* LaRhGe3 (Fmm2), neutral Ge-on-Rh antisite, under +1.2% of biaxial strain in the (110) plane (on the ordered crystal's own axes), 25-atom cell: r²SCAN D(E) averaged from about 0.4 eV below to about 0.4 eV above EF 0.306 states/eV per atom
* B2 MgLu (Pm-3m): r²SCAN D(E) averaged from about 0.4 eV below to about 0.4 eV above EF 0.852 states/eV per atom